Calculations on rhombohedral TiScBr₆ (R3̄, rhombohedral) (on the lattice of TiGaBr6) with r2SCAN+D3(BJ) yield a magnetic moment per atom of 0.1 Bohr magnetons per atom.
Calculations on FeNi2S4 (C2/m) (on the lattice of FeV2S4) with DFT (LDA) yield a magnetic moment per atom of 0.1 Bohr magnetons per atom.
With DFT-r2SCAN, we obtain for Cr4MgGa (P4/nmm) (on the lattice of Cr4AlGa) (remark: doubtful) a magnetic moment per atom of 0.0 Bohr magnetons per atom.
With v2-sregTM, we obtain for AgNi2VS4 (P-42m) (-1% biaxial strain in the (001) plane) a magnetic moment per atom of 0.2 Bohr magnetons per atom.
With DFT-r2SCAN, we obtain for La3MnFeSb3O14 (R-3m) a magnetic moment per atom of 0.4 Bohr magnetons per atom.
With DFT-HSE06, we obtain for triclinic C₁₂H₃₆Cl₁₂O₆S₆Tc₃ (P1̄, triclinic) a magnetic moment per atom of 0.1 Bohr magnetons per atom.
With rVV10, we obtain for tetragonal Ag₂CoNiAl₄ (P4mm, tetragonal) (on the lattice of Ru2CoNiAl4) a magnetic moment per atom of 0.1 Bohr magnetons per atom.
Calculations on rhombohedral manganese(III) bromide (R3̄, rhombohedral) (spins ferromagnetic) with DFT (LDA) yield a magnetic moment per atom of 1.0 Bohr magnetons per atom.
Calculations on triclinic MnAu₂Ag₆ (P1̄, triclinic) (+2% uniaxial strain along [100]) with HISS yield a magnetic moment per atom of 0.5 Bohr magnetons per atom.
With DFT-PBEsol, we obtain for tetragonal WNi₇ (I4/mmm, tetragonal) (on the lattice of WPd7) a magnetic moment per atom of 0.2 Bohr magnetons per atom.
With DFT-r2SCAN, we obtain for TiFePb (Cmcm) a magnetic moment per atom of 0.0 Bohr magnetons per atom.
With LDA (VWN), we obtain for orthorhombic CoPd₅ (Cmmm, orthorhombic) (at 5 GPa) a magnetic moment per atom of 0.6 Bohr magnetons per atom.
With DFT-r2SCAN, we obtain for tetragonal Ba₂RuPbS₆ (P4/mmm, tetragonal) a magnetic moment per atom of 0.3 Bohr magnetons per atom.
Calculations on rhombohedral TmTlTe₂ (R3̄m, rhombohedral) with LDA+U (remark: not the ground state) yield a magnetic moment per atom of 0.3 Bohr magnetons per atom.
With DFT (LDA), we obtain for tetragonal Ti₄CrMoCo₂ (P4/mmm, tetragonal) a magnetic moment per atom of 0.0 Bohr magnetons per atom.
With DFT-PBEsol, we obtain for cubic SrMgZrVO₆ (F4̄3m, cubic) a magnetic moment per atom of 0.1 Bohr magnetons per atom.